Simulation summary

The (101) surface of MgLa4Cu (space group P4/mmm) (10.6 Å film) was studied in HSE06, where its electron work function equals 2.8 eV.
Within PBEsol+SOC, a MnCo5(101) slab (space group P4/mmm) (4.7-Å-thick slab) is found to have an electron work function of 4.7 eV.
Within PBEsol, the (11-20) surface of Sc2AsS (space group R-3m) (13.1 Å film) is found to have an electron work function of 3.6 eV.
an YWC2(110) slab (space group Pnma) (5.8-Å-thick slab) was studied in PBEsol, where its electron work function equals 3.8 eV.
a Sc3Cu2Al(101) slab (space group P4/mmm) (12.3-Å-thick slab) was studied in PBEsol, where its electron work function equals 3.6 eV.
The (110) surface of YPdAuIn (space group F-43m) (4.8 Å film) was studied in r2SCAN+SOC, where its electron work function equals 3.6 eV.
The (001) surface of Ti2Ni3 (space group Cmcm) (8.5 Å film) was studied in LDA, where its electron work function equals 4.0 eV.
Within r2SCAN, a BaPtSi3(100) slab (space group I4mm) (6.6-Å-thick slab) is found to have an electron work function of 3.6 eV.
A (100) film of FeRh2Ge (about 8 Å thick (on the ordered crystal's own axes)) was studied in HSE12, where its electron work function equals 4.5 eV.
a Sc2Pt4AlGe(010) slab (space group Amm2) (5.3-Å-thick slab) was studied in HSE06, where its electron work function equals 4.1 eV.
a LaPd5Ag2(100) slab (space group I4/mmm) (4.2-Å-thick slab) was studied in AM05, where its electron work function equals 3.8 eV.
an AlNbC2(11-20) slab (space group R-3m) (4.7-Å-thick slab) was studied in WC, where its electron work function equals 4.3 eV.
Within HSE12s, a WSTe(001) slab (space group F-43m) (15.2-Å-thick slab) is found to have an electron work function of 4.9 eV.
The (100) surface of Ti2CoIn (space group C2/m) (6.2 Å film) was studied in PBEsol, where its electron work function equals 3.2 eV.
Within HSE06, a (100) thin film of CaPd4In2 (film thickness ~12 Å, plane indexed on the ordered lattice, Mg replacing the outermost Ca atoms) is found to have an electron work function of 4.2 eV.
a CrCoP(001) slab (space group Pnma) (13.1-Å-thick slab) was studied in PBEsol, where its electron work function equals 4.4 eV.
Within MS-B86bl, an In3PAs2(10-10) slab (space group P-3m1) (10.2-Å-thick slab) is found to have an electron work function of 4.4 eV.
The (100) surface of ScHfIr2 (space group I4/mmm) (8.8 Å film) was studied in PBEsol, where its electron work function equals 4.3 eV.
The (010) surface of ScTiN (space group Pnma) (9.4 Å film) was studied in MS-PBEl, where its electron work function equals 2.9 eV.
a Ru2Pt2NiAl5(110) slab (space group P4/mmm) (8.6-Å-thick slab) was studied in HSE06, where its electron work function equals 4.9 eV.
a Sc2Ti2Sn2O(100) slab (space group I4/mmm) (10.3-Å-thick slab) was studied in HISS, where its electron work function equals 3.8 eV.
Within r2SCAN, a Ca6Mg2N(111) slab (space group Fm-3m) (5.9-Å-thick slab) is found to have an electron work function of 3.3 eV.
a cobalt monosilicide(100) slab (space group Pnma) (7.9-Å-thick slab) was studied in LDA (remark: doubtful), where its electron work function equals 5.1 eV. Measurements on CoSi (P213) find a work function of 4.87 eV (polycrystal).
Within HSE06, a (001) thin film of Rh3Ni4 (approx. thickness: 12 Å, orientation: {100} (parent cubic basis), substitution: Ir for outermost Rh) (remark: doubtful) is found to have an electron work function of 5.3 eV.
Within PBEsol, a (101) thin film of FeAu4 (approx. thickness: 8 Å, orientation: {551} (parent cubic basis), substitution: Ag for outermost Au) is found to have an electron work function of 4.7 eV.
A (010) thin film of TiV6Mo5 (approx. thickness: 13 Å, orientation: {110} (parent cubic basis), substitution: W for outermost V) was studied in HSE06, where its electron work function equals 5.0 eV.
a CrPdAs(010) slab (space group Pnma) (7.5-Å-thick slab) was studied in LDA, where its electron work function equals 4.9 eV.
a Ti6CuGa2(10-10) slab (space group P-62m) (12.6-Å-thick slab) was studied in PBEsol, where its electron work function equals 4.2 eV.
a PdNiZnIn(110) slab (space group F-43m) (10.9-Å-thick slab) was studied in LDA, where its electron work function equals 4.7 eV.
Within r2SCAN+rVV10, a heazlewoodite-type nickel subselenide(10-10) slab (10.3-Å-thick slab) is found to have an electron work function of 5.0 eV.
A (001) thin film of vanadium tetraphosphide (thickness of about 8 Å, with substitution of the outermost P by As) was studied in MGGAC, where its electron work function equals 5.2 eV.
Within r2SCAN+SOC, a ZrPdAg(110) slab (space group I4mm) (12.3-Å-thick slab) is found to have an electron work function of 4.3 eV.